LDA predicts that L12 LaSn3 (space group Pm-3m) has a near-Fermi-level density of states (DOS, window half-width ≈ 0.4 eV) of 0.506 states/eV per atom.
LDA predicts that a Sb substitutional on Te (site 3 of 3) in trigonal Mo2W2S5Te3 (space group P3m1) (1 in 9) (remark: doubtful: it includes the strain energy of another functional's geometry) has a substitution energy of 0.9 eV.
HSE03 predicts that monoclinic TlSrO2Br (010) (space group P21/m) (8.7 Å film) has an electron affinity (EA) of 3.0 eV.
HSE06 predicts that a Mo substitutional on vanadium in cubic Co3V (space group Pm-3m) (1 in 8) has a substitution energy of 1.1 eV.
LDA gives rhombohedral InCdSbS (11-20) (space group R3m) (11.0 Å film) an ionisation energy of 5.2 eV.
PBEsol gives orthorhombic GaFrP (space group Immm) a near-Fermi-level density of states (DOS, window half-width ≈ 0.4 eV) of 0.224 states/eV per atom.
WC gives a Nb substitutional on Ca in cubic calcium difluoride (1 in 8) a net μ_spin per cell of 1 μ_B and a max. atomic spin moment ms of 0.576 μ_B.
N12 gives orthorhombic TaCuRb2S4 (100) (space group Fddd) (6.9 Å film) a workfunction of 3.5 eV.
r²SCAN+SOC gives Rb2CdSbH (space group P21/m) (remark: doubtful: it includes the strain energy of another functional's geometry) a formation enthalpy of -0.4 eV atom⁻¹.
LDA predicts that Hf2ZrS3Se3 (space group Cm) (remark: doubtful: it includes the strain energy of another functional's geometry) has a ΔH_mix relative to HfSSe (Cm) and ZrSSe (Cm) of -1.087 meV/atom.
MACE-MPA-0 (machine-learned potential) predicts that tetragonal FeMnBaP2 (100) (space group I-4m2) (5.7 Å film) has a surface energy σ of 1.3 J/m^2.
r²SCAN gives a neutral Sc vacancy in orthorhombic In2ScS4 (space group Imma) (28-atom cell) a near-Fermi-level density of states (DOS, window half-width ≈ 0.4 eV) of 0.190 states/eV per atom.
HSE06 gives cubic FeCo2Ge (space group Pm-3m) a calculated band-gap energy of 0.0 eV.
r²SCAN predicts that Cr2FeGaN (space group P4/mmm) (remark: doubtful: the cell may not be fully relaxed) has a c of 3.880 Å.
PBEsol predicts that Ta2IrAl3 (space group P63/mmc) (remark: without LO-TO splitting) has a top zone-centre optical mode of 545 1/cm.
HSE06+D3(BJ) predicts that NbW2S3Te3 (space group Cm) (remark: doubtful: it includes the strain energy of another functional's geometry) has a formation enthalpy of -0.6 eV atom⁻¹.
MACE-MPA-0 (machine-learned potential) gives hexagonal LaB8 (space group P6/mmm) (remark: doubtful: the cell is unstable against strain in DFT) a C11 of 119.0 GPa, a C12 of 136.4 GPa, a C13 of 0.92 GPa, a C33 of 51.95 GPa and a C44 of -28.56 GPa.
r²SCAN+rVV10+SOC predicts that orthorhombic PbBiRu (space group Fdd2) has a near-Fermi-level density of states (DOS, window half-width ≈ 0.4 eV) of 0.675 states/eV per atom.
HISS gives TiAuAl (space group F-43m) an isotropic shear modulus μ (Hill approximation) of 66.51 GPa, a VRH-averaged elastic modulus E of 172.2 GPa, a C11 of 200.9 GPa, a C12 of 109.0 GPa, a C44 of 85.22 GPa and a Hill-averaged Poisson ratio of 0.294.
r²SCAN gives tetragonal PdCoLaSb2 (110) (space group P4/nmm) (4.5 Å film) an average nearest-neighbor distance ⟨dNN⟩ of 2.629 Å, a separation of the film's two opposite outermost atomic planes of 3.382 Å and a shortest interatomic distance of 2.478 Å.
r²SCAN gives the (101) surface of TaNb2Mo3 (space group P4/mmm) (12.1 Å film) a workfunction of 3.7 eV.
HSE12s gives neutral Ga on the Zn site in tetragonal GaZnCa6 (space group I4/mmm) (32-atom cell) a near-Fermi-level density of states (DOS, window half-width ≈ 0.4 eV) of 0.630 states/eV per atom.
r²SCAN gives monoclinic K3Sb2 (110) (space group C2/c) (19.3 Å film) a workfunction of 1.9 eV.
HSE06 gives trigonal CsGeSbBr6 (11-20) (space group P312) (7.2 Å film) an electron affinity (EA) of 3.2 eV.
r²SCAN predicts that a Ni substitutional on Zn in monoclinic ZnLaC (space group C2/m) (1 in 8) has a substitution energy of 0.4 eV.
HSE06 predicts that the (110) surface of Ir8Cu (space group I4/mmm) (11.4 Å film) has a calculated band-gap energy of 0.0 eV.
PET-OMAD-S (machine-learned potential) predicts that neutral C on the Si site (site 4 of 5) in trigonal Ge2Si5C (space group P3m1) (32-atom cell, from the pure elements) has a formation energy of 1.0 eV.
HSE06 predicts that cubic Pt7Mg (space group Fm-3m) has a near-Fermi-level density of states (DOS, window half-width ≈ 0.4 eV) of 0.845 states/eV per atom.
HSE06 gives a Ge substitutional on Au in tetragonal AuCuO2 (space group I4122) (1 in 8) (remark: doubtful: a missing or small moment may come from starting with too little spin, or none) a substitution energy of -3.6 eV.
r²SCAN gives orthorhombic BiMnSe2Br (space group Pnma) (remark: not the ground state) a magnetization M of 1.0 μ_B/atom.
r²SCAN+D3(BJ) gives a 2D slab of BiSbSeTe2 an ionisation energy of 5.2 eV.
HSEsol predicts that a neutral Zr-on-Al antisite in L12 ZrAl3 (space group Pm-3m) (32-atom cell) has a near-Fermi-level density of states (DOS, window half-width ≈ 0.4 eV) of 0.339 states/eV per atom.